Simulation summary

Q: What does r²SCAN give for Nd2InGa (space group P4/mmm) (remark: doubtful)?
A: The DOS within ~0.2 eV of E_F is 3.895 states/eV per atom and the average band velocity magnitude at E_F is 0.836 10⁵ m/s.